crystal	symmetry	system	method	remark	specific surface energy [J m-2]
CuGePSe	R3m	(11-20) surface, 17.3 Å film	PET-OMAD-S (machine-learned potential)	-	0.55
SrCuBi(11-20)	P6_3/mmc, No. 194	film 9.2 angstroms in thickness	r²SCAN	-	0.73
Ca2LaGa6(10-10)	P6/mmm, No. 191	film 6.4 angstroms in thickness	HSE	doubtful: it includes the strain energy of another functional's geometry	1.11
HgGeSe(010)	P2_1/m, No. 11	film 4.0 angstroms in thickness	HSE	doubtful: it includes the strain energy of another functional's geometry	0.06
KScSeTe	R3m	(11-20) surface, 6.1 Å film	LDA	doubtful: it includes the strain energy of another functional's geometry	0.63
Ba5Sr4Mg(101)	P4/mmm, No. 123	film 12.9 angstroms in thickness	GGA-PBEsol	-	0.45
ZrTiN	Pmmn	(100) surface, 9.5 Å film	r²SCAN	-	2.50
BeHgS2(11-20)	R3m, No. 160	film 3.7 angstroms in thickness	LDA+SOC	doubtful: it includes the strain energy of another functional's geometry	0.27
alpha-Zr2N2S(11-20)	-	film 7.2 angstroms in thickness	HSE	-	1.65
Ge3SSeTe(010)	Cm, No. 8	film 5.9 angstroms in thickness	PET-MAD-S 1.6 (machine-learned potential)	-	0.39
HfZr2Ga2(101)	P4/mbm, No. 127	film 11.5 angstroms in thickness	MS-PBEl	doubtful: it includes the strain energy of another functional's geometry	1.99
AgCu7(100)	I4/mmm, No. 139	film 7.3 angstroms in thickness	EAM (force field)	-	1.24
In2Sn7(10-10)	P-31m, No. 162	film 9.8 angstroms in thickness	vdW-DF-cx	doubtful: it includes the strain energy of another functional's geometry	0.61
Al5P2Sb3	R3m	(11-20) surface, 8.3 Å film	SCAN	doubtful: it includes the strain energy of another functional's geometry	0.64
Li2SnO3	Cmc21	(100) surface, 5.0 Å film	rigid-ion Morse (force field)	-	0.70
SnTaO3(100)	C2, No. 5	film 10.3 angstroms in thickness	GGA-PBEsol	-	0.68
LaIrIn2(001)	Cmcm, No. 63	film 16.3 angstroms in thickness	HSE	doubtful: it includes the strain energy of another functional's geometry	1.15
SrZn2Ge2(100)	P4/nmm, No. 129	film 4.3 angstroms in thickness	HSE12s	doubtful: it includes the strain energy of another functional's geometry	0.80
LaYBC2(100)	I4mm, No. 107	film 7.5 angstroms in thickness	GGA-PBEsol	doubtful: the cells may differ in a second way, such as a distortion that only some of them made, so their differences needn't come from the stated change	1.50
Al2NP(010)	Cm, No. 8	film 5.2 angstroms in thickness	r²SCAN+D4	-	1.36
In3Ga2AsSb4(100)	Imm2, No. 44	film 6.7 angstroms in thickness	HSE	doubtful: it includes the strain energy of another functional's geometry	0.50
WPd8(100)	I4/mmm, No. 139	film 8.2 angstroms in thickness	r²SCAN	-	1.91
ScRuIn(10-10)	P-62m, No. 189	film 17.5 angstroms in thickness	GGA-PBEsol	-	1.52
PdAuAl4(101)	P4/mmm, No. 123	film 13.7 angstroms in thickness	r²SCAN+D3(BJ)-ATM+SOC	doubtful: it includes the strain energy of another functional's geometry	1.42
IrB (iridium monoboride)	P-6m2, No. 187	(11-20) surface, film 13.6 angstroms in thickness	SOGGA	-	2.74
Pb2HgO2Cl2(110)	C2/m, No. 12	film 11.0 angstroms in thickness	LDA	doubtful: it includes the strain energy of another functional's geometry	0.59
SnGeSeTe(11-20)	R3m, No. 160	film 6.3 angstroms in thickness	r²SCAN	-	0.35
Ir2Cu3Al3	P3m1	(11-20) surface, 10.4 Å film	HSE	doubtful: it includes the strain energy of another functional's geometry	1.65
NaCrSe2(11-20)	R3m, No. 160	film 3.7 angstroms in thickness	LDA	doubtful: it includes the strain energy of another functional's geometry	0.61
BaMoF6	R-3m	(11-20) surface, 11.2 Å film	r²SCAN	-	0.10
Pd2Al(101)	I4/mmm, No. 139	film 14.1 angstroms in thickness	HSE	doubtful: it includes the strain energy of another functional's geometry	1.77
Mg2La2Sb2N	I4/mmm	(001) surface, 8.0 Å film	LDA	doubtful: it includes the strain energy of another functional's geometry	0.52